Computed values

HSE06+D3 predicts that C2H6N10O2 (P-1) (-2% biaxial strain in the (001) plane) has a longest distance from O to its first shell of neighbours of 1.304 Å and a strain normal to the (001) plane of 0.556 %.
DFT-PBEsol gives NbFeIrNi (Pmmm) (-3% biaxial strain in the (001) plane) (remark: doubtful) a magnetocrystalline anisotropy (positive for an easy axis) of 0.075 meV/atom and a magnetocrystalline anisotropy per volume (positive for an easy axis) of 0.957 MJ/m³.
DFT-HSE06 gives orthorhombic Au2 Se3 Si1 (Cmc2₁, no. 36) (with the lattice vectors of Ag₂SiSe₃) a mean electron effective mass of 0.41 electron masses.
DFT-r2SCAN gives Ti3MoSi4C8 (R3m) (at 6 GPa) a lattice constant a of 3.132 Å, a lattice constant c of 64.13 Å, a density of 4.096 g/cm³, a mean distance to the nearest neighbour of 1.916 Å, a shortest distance from Si to its first shell of neighbours of 1.864 Å and a longest distance from Si to its first shell of neighbours of 1.929 Å.
MS-PBEl predicts that orthorhombic Ta1 Ti5 (Amm2, no. 38) (remark: doubtful: it includes the strain energy of another functional's geometry) has a formation energy of 0.06 eV per atom.
DFT-r2SCAN gives tetragonal Ba1 La1 N5 Ti2 (P4/mmm, no. 123) an elastic constant C33 of 237.3 GPa, an elastic constant C44 of 78.54 GPa, a Poisson's ratio (Hill average) of 0.319, a longitudinal speed of sound in a polycrystal of 6.524 km/s, a transverse speed of sound in a polycrystal of 3.361 km/s and an elastic Debye temperature of 461.7 K.
DFT-r2SCAN predicts that ThSi2-type YSi2 (I41/amd) (+3.6% biaxial strain in the (001) plane) has a lattice constant a of 4.120 Å, a lattice constant c of 13.66 Å, a density of 4.155 g/cm³, a mean distance to the nearest neighbour of 2.564 Å, a shortest distance from Si to its first shell of neighbours of 2.318 Å and a longest distance from Si to its first shell of neighbours of 2.334 Å. Experiment gives unstrained YSi2 (alpha-ThSi2 type, I41/amd) a = 4.04, c = 13.42 Å. Experiment gives unstrained YSi2 (tetragonal, I41/amd) a density of 4.39 g/cm³ (theoretical density).
r2SCAN+SOC gives Ti6MoCu (I4/mmm) a volume of 16.1 Å³ per atom.